DFT results

We ran r2SCAN meta-GGA on Nb2MoO8 (space group Cmm2) (-1.2% uniaxial strain along [010]) and found that its computed smallest valence-to-conduction band gap at the same k-point is 2.084 eV. When In8N7Sb (space group P-4m2) is calculated with r2SCAN meta-GGA, the ΔHf is 0.07 eV/atom. When IrRhZnAl (space group P4_222) is calculated with r2SCAN meta-GGA, the total energy with respect to the F-43m-ordered phase is 2.713 meV/atom. We ran HISS on BeCu2SiS4 (space group Aem2) (remark: doubtful: it includes the strain energy of another functional's geometry) and found that its total energy with respect to the I-42m-ordered phase is -22.25 meV/atom. We ran GGA-PBEsol on Ba2FeF6 (space group I4/mmm) (spins ferromagnetic) and found that its volume is 15.1 Å³/atom. We ran rev-vdW-DF2 on HfSn2S4Se2 (space group P-3m1) and found that its volume is 23.8 Å³/atom. When IrNi4 (space group I4/mmm) is calculated with TASK, the net spin moment is 0.74 μB per atom. When Ba4PbSeI2 (space group P2/m) ((001) in-plane biaxial strain of -3%) is calculated with r2SCAN meta-GGA, the volume is 43.0 Å³/atom. We ran MS-B86bl on CrRu2MgZn (space group Pmmn) and found that its average DOS within approximately ±0.4 eV of the Fermi level is 0.674 states/eV per atom. When Sc3RhIr2Ge3 (space group Amm2) is calculated with GGA-PBEsol, the average DOS within approximately ±0.2 eV of the Fermi level is 0.334 states/eV per atom. When Sn3S2Se4 (space group P-3m1) (P-3m1-ordered, unlike-pair fraction 33%) is calculated with MACE-MPA-0+D3(BJ) (machine-learned potential), the volume is 24.7 Å³/atom. When Fe13Ge3 (space group Pm-3m) (+1.5% (001) biaxial strain, out-of-plane dimension fixed) is calculated with HSE06 hybrid DFT, the net spin moment is 2.24 μB per atom. We ran PET-OMat-S (machine-learned potential) on epsilon carbide (Fe3C) (-2.25% (0001) biaxial strain, out-of-plane dimension fixed) and found that its elastic strain energy is 13.08 meV/atom and its mean in-plane stress σ∥ (positive = tensile) is -9.198 GPa. When CaGa2AsPO7 (space group R3) is calculated with sX-LDA, the computed energy gap is 4.48 eV. When FeSi (space group P6_3/mmc) (starting prototype: NiAs) is calculated with DFT-LDA (remark: doubtful), the highest spin moment of any atom is 0.000 μ_B and the relative energy vs. the P213 polymorph is 183.2 meV/atom. When Sc4SbTe4 (space group C2/m) (-2% uniaxial strain along [001]) is calculated with r2SCAN meta-GGA, the length of lattice vector a is 13.79 Å, the unit-cell parameter b is 4.160 Å, the c lattice constant is 9.987 Å, the ρ is 5.400 g cm⁻³, the mean NN distance is 2.906 Å and the shortest Te nearest-neighbour distance is 2.891 Å. We ran r2SCAN meta-GGA on Sr2GeO4 (space group Fddd) and found that its length of lattice vector a is 6.587 Å, its unit-cell parameter b is 10.48 Å, its c lattice constant is 13.07 Å, its ρ is 4.589 g cm⁻³, its mean NN distance is 1.974 Å and its shortest O nearest-neighbour distance is 1.771 Å. We ran GGA-PBEsol on Au8AgSn2 (space group C2/m) (-1.5% [100] uniaxial strain) and found that its volume is 18.2 Å³/atom. We ran r2SCAN meta-GGA on In5GaTe8 (space group I-4) and found that its volume is 33.3 Å³/atom. In experiments on unstrained CdS (wurtzite, zincblende), the hole mass is 0.8 m_e (300 K). When zinc-blende CdS (space group F-43m) (+1% uniaxial strain along [110]) is calculated with optB88-vdW, the hole effective mass (harmonic mean over directions) is 0.274 m₀, the elastic strain energy is 0.353 meV/atom and the σ (uniaxial, tension positive) is 0.431 GPa. We ran PET-OMat-S (machine-learned potential) on PtPdIr6Si4 (space group Pm) and found that its volume is 14.0 Å³/atom. We ran HSE06 hybrid DFT on K2GeBr6 (space group I4/m) and found that its ΔHf is -1.21 eV/atom. When K2Zn2STeSe (space group Cm) is calculated with GGA-PBEsol, the ρ is 3.899 g cm⁻³, the mean NN distance is 2.590 Å, the length of lattice vector a is 13.45 Å, the unit-cell parameter b is 4.176 Å, the c lattice constant is 8.013 Å and the lattice angle β of the conventional cell is 122.1 °. We ran GFN1-xTB (tight binding) on InGa4AlP6 (space group Pmm2) (remark: without LO-TO splitting) and found that its maximum zone-center phonon frequency (no LO-TO splitting) is 396 1/cm. We ran r2SCAN meta-GGA on Ca4CdSn2 (space group R-3m) (under 4 GPa pressure) and found that its length of lattice vector a is 5.219 Å, its c lattice constant is 25.45 Å, its ρ is 4.233 g cm⁻³, its mean NN distance is 3.159 Å, its shortest Sn nearest-neighbour distance is 3.135 Å and its largest Sn–ligand distance in the first coordination shell is 3.248 Å. We ran r2SCAN meta-GGA on Ti3Co2Ni (space group C2/c) (-2.25% [001] uniaxial strain) and found that its largest Ni–ligand distance in the first coordination shell is 2.959 Å and its average lateral strain is 0.779 %. We ran GGA-PBEsol on K2PdMg2Cl8 (space group C2/m) and found that its volume is 24.3 Å³/atom. When ScBi2FeO6 (space group R-3) (at the lattice parameters of TiBi2FeO6) is calculated with vdW-DF-C09, the highest spin moment of any atom is 3.784 μ_B. We ran DFT-LDA on CaInCl3 (space group R3m) and found that its me* is 0.61 m₀. We ran MACE-MPA-0 (machine-learned potential) on Sr3Ir (space group P6_322) and found that its minimum optical phonon frequency ω_min at the Γ point (imaginary modes negative) is 53.60 1/cm. When TiBr2Cl (space group Amm2) is calculated with HSE06+D3, the ρ is 3.554 g cm⁻³, the mean NN distance is 2.465 Å, the length of lattice vector a is 5.879 Å, the unit-cell parameter b is 11.44 Å, the c lattice constant is 6.755 Å and the average Ti-site bond length (8 nearest neighbors) is 2.609 Å. When TiZr15 (space group Pm-3m) is calculated with PET-OMat-S (machine-learned potential), the minimum optical phonon frequency ω_min at the Γ point (imaginary modes negative) is -95.80 1/cm.